* Pa (101) on a CuAl (101̄) substrate: r²SCAN+rVV10 W_sep 3.10 J/m2, smallest cross-interface atomic separation 2.82 angstrom, work function difference (Pa minus CuAl) -0.85 eV
* P63/mmc Zr(10-11) on I41md NbP(101): r²SCAN+rVV10 W_sep 5.14 J/m2, smallest cross-interface atomic separation 2.63 angstrom, work function difference (Zr minus NbP) -1.77 eV
* Pnma Ni2Ge(101) on P-3m1 Ge2Sb2Te5(0001): r²SCAN+rVV10 (remark: this method failed a lab check: work of separation) W_sep 0.96 J/m2
* Co (0001)/M′-fergusonite-structured YTaO₄ (010): r²SCAN+rVV10 (remark: this method failed a lab check: a work of adhesion's change between two substrates) W_sep 0.86 J/m2, work of adhesion (capped at twice the metal surface energy) 0.86 J/m2, contact angle θ 131 deg
* Pmmn RuB2(110) on F-43m GaN(110): r²SCAN+rVV10 (remark: this method failed a lab check: work of separation) W_sep 2.75 J/m2
* Pnnm Pd2B(010) on P213 OsSi(100): r²SCAN+rVV10 (remark: this method failed a lab check: work of separation) W_sep 3.50 J/m2
* ZnPtF₆ (011̄2) on a MgTi₂O₅ (110) substrate: r²SCAN+rVV10 W_sep 0.87 J/m2, smallest cross-interface atomic separation 2.02 angstrom, interfacial dipole energy 2.36 eV
* Cu (111) on a KLaTe₂ (0001) substrate: r²SCAN+rVV10 (remark: this method failed a lab check: work of separation) W_sep 0.32 J/m2